Simulation summary

Crystal & Symmetry & Case & Theory & E$_{vac}$ − E$_{CBM}$ [eV] \\
\hline
(02$\bar{2}$1) RhTe$_6$Br$_3$ surface & R$\bar{3}$c & terminated by 2 Te, with Te beneath, from the bulk band edges & HSE & 4.57 \\